First-principles data

We ran HISS on interstitial O near the interface of amorphous HfO2 on amorphous In2O3 (3.4 Å into the amorphous HfO2 from interface 2, bonded to 3 Hf + 1 O at charge 0, bonded to 3 Hf at charge -2) (remark: one site in one model; shallow levels aren't counted; its depth differs with its charge) and found that its stable charge with the Fermi level at the VBM of amorphous In2O3 is 0.00 e and its stable charge with the Fermi level at the CBM of amorphous In2O3 is -2 e.

We ran PBEsol on r²SCAN geometries on vacancy-mediated migration of K in TaN (tantalum mononitride) [P-6m2, No. 187] (Ta sublattice, paired with V_Ta, rich limits at the elemental references or the onset of spontaneous vacancy formation, other compounds not considered) (remark: the same calculation in r2SCAN missed its lab check; a structure wasn't relaxed in its final electronic state; diffusion in real samples may be far faster) and found that its activation energy of diffusion with equilibrium vacancies (Ta-rich) is 6.44 eV and its activation energy of diffusion with equilibrium vacancies (N-rich) is 3.77 eV.

We ran HSE06 on r²SCAN+rVV10 geometries on rs-Al0.75Sc0.25N with 8.33 cation% Zn and 8.33 cation% Hf (fully relaxed Al28Sc12Hf4Zn4N48 supercell, one special quasi-random structure) (remark: the same calculation in r2SCAN+rVV10 missed its lab check) and found that its energy relative to the wurtzite phase is 114.1 meV per formula unit.

We ran r²SCAN+rVV10 on the reaction La(HCOO)* + 2 Cl* → La vacancy + LaCl2(HCOO)(g) at a top La atom (originally bonded to 8 Cl) on LaCl3(10-10) (1.96 nm² surface cell) (remark: not checked against measurements) and found that its desorption energy of the etch product is 5.03 eV.

When BN (boron nitride) [P63/mmc, No. 194] (layered hexagonal form, shear on (0001) in [1-100], remaining stress components zero) is calculated with r²SCAN+rVV10, the volume change (at 1.4% shear strain) is 0.0 %, the volume change (at 3.5% shear strain) is 0.1 %, the volume change (at 5.2% shear strain) is 0.2 %, the volume change (at 6.1% shear strain) is 0.3 %, the volume change (at 7% shear strain) is 0.4 % and the volume change (at 8.2% shear strain) is 0.5 %.

We ran hybrid DFT (HSE06) on a nearest-neighbor H(i)–Li(Ga) pair in monoclinic gallia (charge +1, spin 1, on the Ga site with 4 O at a mean 1.84 Å, about Cs symmetry, nucleus: Ga with 4 O at 1.82 to 1.85 Å, 3.25 Å from the atom with the most spin) (remark: the isotropic part lacks core polarization) and found that its isotropic ⁶⁹Ga hyperfine coupling a is -20.9 MHz and its axial ⁶⁹Ga hyperfine coupling b (A∥ = a + 2b) is 0.43 MHz.

We ran HISS on the point defect Ni(Sn) in cassiterite (stannic oxide) (μ_tot(q = -1) = 3 μB, μ_tot(q = -2) = 2 μB) (remark: the spin is unsure; such values missed their lab check) and found that its emission width at 0 K (electron capture at charge -1) is 0.55 eV and its emission width at 0 K (hole capture at charge -2) is 0.55 eV.

We ran rev-vdW-DF2//r²SCAN+rVV10 on the reaction FeCl2* + F* → Fe vacancy + FeFCl2(g) at a top Fe atom (originally bonded to 5 F) on FeF3(01-12) at its fivefold site (1.33 nm² cell) (remark: not checked against measurements; a state may be metastable) and found that its desorption energy of the etch product is 3.05 eV.

When gaseous MoO2Cl2(thf)⁺ (doublet, in loosely held pieces, cation of: dichlorodioxo(tetrahydrofuran)molybdenum) is calculated with ωB97X-D3(BJ), the Hirshfeld charge on the Mo atom is 0.90 e, the Hirshfeld charge on each Cl atom is -0.08 e, the Hirshfeld spin population on the Mo atom is 0.00 and the Hirshfeld spin population on each Cl atom is 0.00.

We ran HSE06 on r²SCAN+rVV10 geometries on layered hexagonal (held flat) AlN with Sr on 8.33% of the cation sites and Hf on 8.33% of the cation sites (stress-free, one quasi-random Al40Sr4Hf4N48 cell) (remark: this method missed its lab check) and found that its theoretical band gap (counting any defect levels) is 3.35 eV.

When a surface Cu atom (bonded to 9 Cu, and to O of the adsorbate; 0.1 Å above the adsorbate-free surface's top heavy atom; one of 2 alike) beside the adsorbed product of the step Cu(acac)2 → Cu(acac)* + acac* on bare Cu(111) (coverage 1.14 per nm²) is calculated with RPBE ΔSCF on r²SCAN+rVV10 geometries (remark: its lab check passed, but had no case like this; the product may have lower forms), the core-level Cu 2p3/2 binding energy (from the Fermi level, calibrated to one measured line) is 932.40 eV and the core-level Cu 2p3/2 binding-energy shift (relative to the substrate's own line) is -0.41 eV.

We ran DFT (PBEsol) on the band of the N-H stretch of hydrogen-bonded NH bonded to two Si (one mode per cell) at the reacting site after the step N-H* + HfI4 → N-HfI3* + HI on β-Si3N4(0001) with 6.0 NH2/nm² and 6.0 NH/nm² (cell area 1.5 nm²) (remark: not checked against measurements; the product may have lower forms; rough, from few k-points) and found that its infrared intensity (per cell, summed over both in-plane directions) is 1700 km/mol.

When the point defect Os(In) in bixbyite indium sesquioxide (charge +2, spin 3/2, on the In site with 6 O at a mean 2.18 Å, about S6 symmetry, nucleus: In with 6 O at 2.10 to 2.33 Å, 3.37 Å from the atom with the most spin, mean of 6 alike) is calculated with hybrid DFT (HSE06) (remark: the isotropic part lacks core polarization), the isotropic ¹¹⁵In hyperfine coupling a is 55.1 MHz and the axial ¹¹⁵In hyperfine coupling b (A∥ = a + 2b) is 2.83 MHz.

We ran hybrid DFT (HSE06) on substitutional gallium (Ga_Hf) near the interface in an amorphous HfO2-on-InGaZn4O7 stack, both layers amorphous (at a depth of 1.0 Å in amorphous HfO2 from interface 1, 7-fold coordinated by O) (remark: one site in one model; a metastable level; the glass itself may hold the carrier; this method missed its lab check; includes rebonding) and found that its vertical level above valence band of amorphous InGaZn4O7 (charge 0 to -1) is 2.27 eV, its relaxation energy after the vertical transition (charge 0 to -1) is 1.74 eV and its mass-weighted displacement ΔQ between the charge states (0/-1) is 11.5 amu^½ Å.

When a Ga atom (neighbours O at 1.90, 1.90, 1.90 and 1.95 Å; H at 1.72 Å; nearest metal Ga at 2.98 Å; 1.72 Å from the defect) at interstitial H (charge -1; as H on metal; nearest metals Ga at 1.7 Å, In at 1.9 Å, In at 2.9 Å, In at 3.2 Å and Ga at 3.6 Å) in amorphous In-Ga-O with In:Ga = 2:1 is calculated with HSE06 on r²SCAN geometries (remark: such values missed their lab check; a learned potential made the glass; usually not the lowest form at this charge), the quadrupole coupling C_Q of ⁷¹Ga is 11.0 MHz and the field-gradient asymmetry η is 0.77.

We ran rev-vdW-DF2 on a 2-atom nickel cluster supported on the bare (10-10) surface of wurtzite ZnO (lowest-energy structure found, unreacted with the surface) (remark: the same calculation in r2SCAN+rVV10 missed its lab check; the program warned about an electronic state) and found that its binding energy per atom against free atoms (positive if bound) is 3.07 eV.

We ran rev-vdW-DF2 on the reaction Al(hfac)(CH3)2* → Al(CH3)2* + hfac* on Al/Cu-terminated θ-CuAl2(101) (hfac: hexafluoroacetylacetonate) (remark: this method puts whole depositions too far uphill; the surface itself rearranges) and found that its reaction energy (each species adsorbed separately) is 0.69 eV.

When the gas-phase reaction SiH3N(CH3)2 + CH3SH → SiH2(N(CH3)2)(SCH3) + H2 is calculated with transition-state theory with Eckart tunneling on ωB97M-V//ωB97X-D3(BJ) (remark: this method missed its lab check on rates), the log10 of the rate constant in cm³ molecule⁻¹ s⁻¹ (100 °C, high-pressure limit) is -37.3, the log10 of the rate constant in cm³ molecule⁻¹ s⁻¹ (200 °C, high-pressure limit) is -32.6, the log10 of the rate constant in cm³ molecule⁻¹ s⁻¹ (300 °C, high-pressure limit) is -29.5 and the log10 of the rate constant in cm³ molecule⁻¹ s⁻¹ (400 °C, high-pressure limit) is -27.2.

We ran DFT (r2SCAN) on the point defect Zn(i) in GaN (gallium(III) nitride) (charge state q = 0) and found that its distance from Zn to N (the nearest N) is 1.98 Å, its stretching force constant between Zn and N (the nearest N) is 8.0 eV/Å², its distance from Zn to N (the 2nd to 3rd nearest N) is 2.15 Å, its stretching force constant between Zn and N (the 2nd to 3rd nearest N) is 2.9 eV/Å², its distance from Zn to Ga (the nearest Ga) is 2.20 Å and its stretching force constant between Zn and Ga (the nearest Ga) is 13.0 eV/Å².

When the band of the scissor of OH2 bonded to Y (one mode per cell) at the reacting site before the step Y-O-H* + HfCl4 → Y-O-HfCl3* + HCl (earlier: YCp3 binds at O-H and loses Cp as CpH, then H2O replaces the grafted group's Cp with OH, releasing CpH (twice)) on low-cristobalite SiO2(101) (single-silanol coverage: 4.9 nm⁻²) (cell area 1.6 nm²) is calculated with rev-vdW-DF2 (remark: not checked against measurements; one OH had gained or lost an atom beforehand, which the equation doesn't show), the infrared intensity (per cell, field normal to the surface) is 22 km/mol.

When O trapped at a vacancy of P in MoP [P-6m2] (O next to 3 Mo) is calculated with RPBE on rescaled r²SCAN geometries (remark: not checked against measurements), the binding energy of interstitial O to the vacancy (positive if they attract, without zero-point energy) is 2.62 eV and the binding energy of interstitial O to the vacancy (positive if they attract, with zero-point energy from r2SCAN) is 2.64 eV.

When a nearest-neighbor V(Y)–Zr(Y) pair in cubic yttrium(III) oxide (charge -1, spin 1/2, on the Y site with 6 O at a mean 2.28 Å and the Y site with 6 O at a mean 2.28 Å, about C1 symmetry, nucleus: Zr with 6 O at 1.98 to 2.28 Å, part of the defect, 5.71 Å from the atom with the most spin) is calculated with r²SCAN on HSE06 geometries (remark: this charge is never the stable one; the isotropic part is numerically unsure by about 3 MHz; the isotropic part lacks core polarization; in a test radical the isotropic part was over 25% off the all-electron value), the isotropic ⁹¹Zr hyperfine coupling a is -0.52 MHz.

We ran HSE06 on r²SCAN geometries on an O atom (bonded to 2 In and 2 Zn; 3.85 Å from the defect) at an O vacancy holding one H (charge -1; as H on metal; the missing O was bonded to 2 In, 1 Ga and 1 Zn; nearest metals In at 1.7 Å, Zn at 2.2 Å, Ga at 2.3 Å, In at 3.1 Å and Ga at 3.4 Å) in amorphous mixed oxide of indium, gallium and zinc in the atomic proportions 2:3:1 (remark: such values missed their lab check; a learned potential made the glass; it may ionize in a larger cell; metals trap two of the electrons, and in HSE06 such forms are almost never as stable as charge +1) and found that its quadrupole coupling C_Q of ¹⁷O is 2.09 MHz.

When interstitial O near the interface of HfO2 on GaN(0001) (3.5 Å into the amorphous HfO2 from interface 1, the Ga face, (0001), of GaN against HfO2, bonded to 3 Hf + 1 O at charge 0, bonded to 4 Hf at charge -2) is calculated with hybrid DFT (HSE06) (remark: one site in one model; includes a wider rearrangement of the stack; not converged with the cell's size; this method missed its lab check), the transition level above valence band of GaN (0/-2) is 0.68 eV, the transition level below conduction band of GaN (0/-2) is 2.53 eV, the transition level above valence band of amorphous HfO2 (0/-2) is 1.56 eV and the transition level below conduction band of amorphous HfO2 (0/-2) is 4.00 eV.

We ran DFT (r2SCAN) on an O atom (bonded to 2 In and 2 Ga; to 1 In and 2 Ga without the defect; 3.38 Å from the defect) at interstitial H (charge -1; as a hydroxyl; nearest metals Zn at 2.5 Å, In at 2.6 Å, In at 2.6 Å, Ga at 2.6 Å and In at 2.9 Å) in amorphous In-Ga-Zn oxide (In:Ga:Zn = 3:1:1) (remark: such values missed their lab check; a learned potential made the glass; metals trap two of the electrons, and in HSE06 such forms are almost never as stable as charge +1; includes a lasting rearrangement of the glass; the sign means little, as η is near 1) and found that its quadrupole coupling C_Q of ¹⁷O is 4.05 MHz and its field-gradient asymmetry η is 0.95.

When the reaction Ru(EtCp)2* → Ru(EtCp)* + (EtCp)* on Ru(10-15) precovered with 11.8 H per nm² (surface cell area 1.69 nm²) is calculated with harmonic transition-state theory on r²SCAN+rVV10//rev-vdW-DF2 (remark: the same calculation in rev-vdW-DF2 missed its lab check on clean surfaces' barriers; may be too fast, as any rise to the separated fragments isn't counted), the log10 of the reaction probability per collision from the gas (300 °C, if the layer doesn't block it) is 0.0.

We ran LAK with a full core hole on r²SCAN geometries on an O atom (neighbours Zn at 1.94 Å (which has 4 O), Zn at 2.04 Å (4 O), In at 2.17 Å (6 O), In at 2.45 Å (4 O); 3.85 Å from the defect) at an O vacancy (charge 0; the missing O was bonded to 1 In and 2 Zn; nearest metals Zn at 1.7 Å, In at 1.8 Å, Zn at 2.3 Å, Zn at 3.4 Å and Zn at 3.5 Å) in amorphous In-Zn-O with In:Zn = 1:1 (remark: such values missed their lab check; a learned potential made the glass; the structure isn't a minimum in HSE06) and found that its shift of the onset of the O K-edge absorption (relative to the same atom without the defect) is -0.08 eV and its shift of the centroid of the O K-edge absorption (relative to the same atom without the defect) is 0.06 eV.

When an unsupported 6-cation-layer HfO2 (111) slab cleaved from the monoclinic P21/c phase (no surface passivation, La incorporated on Hf sites of the second cation layer from the top, 2 per 49 Å² cell along with 1 oxygen vacancy) is calculated with r²SCAN+rVV10 (remark: not checked against measurements), the mean change on doping in the bond vectors of cation layer 1 (counted from the face near the dopants) is 0.85 Å, the mean change on doping in the bond vectors of cation layer 2 (counted from the face near the dopants) is 0.52 Å, the mean change on doping in the bond vectors of cation layer 3 (counted from the face near the dopants) is 0.20 Å, the mean change on doping in the bond vectors of cation layer 4 (counted from the face near the dopants) is 0.09 Å, the mean change on doping in the bond vectors of cation layer 5 (counted from the face near the dopants) is 0.04 Å and the mean change on doping in the bond vectors of cation layer 6 (counted from the face near the dopants) is 0.02 Å.

When BH2(ads) on Br-precovered Mo(321) with an Br areal density of 6.3 × 10^14 cm⁻² (surface cell area 1.11 nm²) is calculated with rev-vdW-DF2, the net Bader charge on the adsorbate is -0.72 e, the work function change on adsorption is 0.14 eV and the highest harmonic wavenumber of the adsorbate is 1993 cm-1.

We ran hybrid DFT (HSE06) on a nearest-neighbor W(Hf)–La(Hf) pair in monoclinic hafnium dioxide [P21/c, No. 14] (charge -1, spin 1, about C1 symmetry, nucleus: O with 1 W at 2.00 Å, 1 Hf at 2.03 Å and 1 La at 2.41 Å, 2.0 Å from the atom with the most spin) and found that its isotropic ¹⁷O hyperfine coupling a is 0.24 MHz, its axial ¹⁷O hyperfine coupling b (A∥ = a + 2b) is -2.62 MHz, its quadrupole coupling eQVzz/h of ¹⁷O is -3.09 MHz, its field-gradient asymmetry η is 0.49, its net spin on the atom (in its Voronoi cell) is 0.065 electrons and its net p spin on the atom (in its PAW sphere) is 0.017 electrons.

When the point defect V(Zn) in ZnSe (zinc(II) selenide) (μ_tot(q = -1) = 1 μB, μ_tot(q = -2) = 0 μB) is calculated with DFT (r2SCAN) (remark: such values missed their lab check), the emission width at 0 K (electron capture at charge -1) is 0.13 eV and the emission width at 0 K (hole capture at charge -2) is 0.11 eV.

When Ge–H bond oxidation in GeH2(GeH3)-H (germanium cluster model) by aqueous H2SO5 (3 extra explicit H2O, preassociated etchant at 1 mol/L, concerted oxidation) is calculated with ωB97M-V/C-PCM//B3LYP-D4 (remark: this method missed its lab check; the change with temperature is unreliable; B3LYP-D4 and ωB97M-V disagree, so the saddle may be misplaced; probably too high, as this functional overestimates saddles with a long O-O bond; ωB97M-V's barriers for Ge and SiGe are far above those from measured etch rates), the log10 of the Eyring rate per bond in s⁻¹ (80 °C, 1 mol/L of preassociated etchant) is -11.3 and the log10 of the Eyring rate per bond in s⁻¹ (130 °C, 1 mol/L of preassociated etchant) is -9.2.